First-principles data

C22H30N4O6 (P-1) was studied in HSE06 hybrid DFT, where its calculated E_gap equals 2.70 eV.
Within r2SCAN meta-GGA, B2 ScAl (Pm-3m) (remark: metallic, and in good metals electrons carry most of the heat) is found to have an electronic part of the thermal conductivity at 300 K derived from the electrical resistivity via the W–F law of 50 W m-1 K-1, a B/G of 1.74, a longitudinal sound velocity of 6.81 km/s, a v_t of 3.88 km/s, an average speed of sound of 4.32 km/s, a Debye temperature of 481 K and a κ_min of 1.1 W m-1 K-1.
Sc3TeSe (P21/m) was studied in r2SCAN meta-GGA, where its nearest-neighbour Sc–Se distance equals 2.69 Å and its nearest-neighbour Sc–Te distance equals 2.95 Å.
Within r2SCAN+rVV10, cubic UPa3Cs4Se12 (Im-3m) is found to have a formation energy per atom of -1.60 eV atom⁻¹.
Within r2SCAN + spin-orbit coupling, orthorhombic PdKCsS2 (Imm2) is found to have a spin splitting ΔE_VB of 0.00 meV, a valence-band spin-splitting constant of 0.10 eV Å and a spin splitting Δ_CB of 14 meV.
Within r2SCAN+rVV10, hexagonal Os2Rb3Br9 (P6_3/mmc) is found to have a B/G of 1.96, a longitudinal sound velocity of 2.39 km/s, a v_t of 1.32 km/s, an average speed of sound of 1.47 km/s, a Debye temperature of 141 K and a κ_min of 0.29 W m-1 K-1.
Ca6GaGe2 (Immm) was studied in r2SCAN meta-GGA, where its Ge 4p electron count per atom (filled states) equals 4.0 and its Ge 4p-band center vs. E_F (occupied states) equals -1.65 eV.
Within r2SCAN meta-GGA, monoclinic Zn2Ba3Ge4 (C2/m) is found to have a worst-axis ρ_0λ of 160 ×10⁻¹⁶ Ω m².